Computed values

## lutetium oxycarbonate (No. 63)
r²SCAN shifted to the HSE06 gap results
direct absorption edge (α = 1 μm⁻¹): 6.83 eV
calculated energy difference ΔE (absorption onset minus band gap): 0.54 eV
direct absorption edge (α = 10 μm⁻¹): 7.26 eV
α_direct at λ = 589 nm: 0.00 per μm
photovoltaic efficiency limit of a 0.5 μm film from direct optical transitions: 0.0 %

## Y3Ge2S (No. 71)
r2SCAN results
mean imaginary part of the interband dielectric function from 800 to 2500 nm: 17

## germanium monosulfide (No. 160)
r²SCAN+rVV10 results
conduction-band effective mass parallel to the ab plane: 0.35 m_0
electron mass parallel to the c-axis: 0.23 m_0

## YMgGaGe2 (P3m1)
r2SCAN results
remark: metallic, and in good metals electrons carry most of the heat
PBEsol Wiedemann-Franz electronic thermal conductivity κel at 300 K: 17 W m⁻¹ K⁻¹
bulk-to-shear modulus ratio: 1.50
longitudinal sound velocity vL: 5.09 km/s
transverse speed of sound: 3.03 km/s
average acoustic velocity: 3.35 km/s
TD: 357 K
amorphous limit of the lattice thermal conductivity: 0.80 W m⁻¹ K⁻¹

## Fr2RbInI6 (No. 225)
r²SCAN+rVV10 results
electron DOS mass mde: 0.38 m_0
conduction band effective density of states Nc at 300 K: 5.8e+18 cm^-3
energy difference between the first and second conduction bands: 2.19 eV
hole eff. mass: 1.8 m_0
m*_DOS,h: 6.6 m_0
Nv at 300 K: 4.2e+20 cm^-3

## bismuth magnesium titanate (No. 99)
r2SCAN results
conduction-band effective mass parallel to the ab plane: 0.35 m_0
electron mass parallel to the c-axis: 0.41 m_0

## Y2Te2Se (No. 72)
r²SCAN+rVV10 results
volumetric mass density: 5.58 g/cm³

## Fr2TlFeO4 (No. 82)
r²SCAN+U results
largest local spin moment inside an integration sphere: 3.73 Bohr magnetons

## Sc3Pd4Zn2 (No. 12)
r2SCAN results
bulk modulus: 114 GPa

## TiRhPd2 (No. 123)
r2SCAN results
Pd–Pd nearest-neighbor distance: 2.71 Å
nearest-neighbour Ti–Rh distance: 2.71 Å

## BaYAg10 (No. 47)
r2SCAN results
ε′(633 nm): -12
imaginary part of the dielectric function at 633 nm: 7.6

## Tl3LaPr2Te6 (C2/m)
r²SCAN+rVV10 results
cell volume per atom: 36.7 Å3/atom

## cobalt antimony sulfide (No. 29)
r2SCAN results
splitting of the top two valence bands: 0.19 eV

## NiIr (No. 166)
r2SCAN results
bulk resistivity times mean free path along the axis where the product is largest: 6.40 ×10⁻¹⁶ Ω m²
transport spin polarization Pt: 13 %

## TbSnGe (Cmcm)
r2SCAN results
intraband plasma frequency: 5.20 eV
√⟨v_F²⟩: 7.85 ×10⁵ m/s
figure of merit ρ0λ: 15.5 ×10⁻¹⁶ Ω m²
lowest free-carrier plasma energy: 3.21 eV
maximum Drude plasma frequency: 6.51 eV
ρ × λ (best axis): 10.4 ×10⁻¹⁶ Ω m²

## KZnAsSe3 (P21/m)
r²SCAN+SOC results
spin-orbit-induced spin splitting in the valence band: 0.00 meV
valence-band spin-splitting coefficient α: 0.00 eV Å
conduction-band spin splitting: 0.00 meV
spin-splitting parameter α of the conduction band: 0.00 eV Å